First-principles data

formula; system; method; remark; activation barrier from the adsorbed reactant [eV]
Ru(acac)2(CO)₂* -> Ru(acac)2(CO)* + CO* on Ru(0001), B precoverage 23.9 per nm²; 1.59 nm² cell, acac: acetylacetonate; r2SCAN+rVV10//rev-vdW-DF2; "the same calculation in rev-vdW-DF2 missed its lab check on clean surfaces' barriers; the surface itself rearranges; the barrier may be too high, as the path starts above the reactants' lowest state; the saddle has no imaginary mode on a rigid slab; the search may have missed a lower arrangement of the layer"; 1.13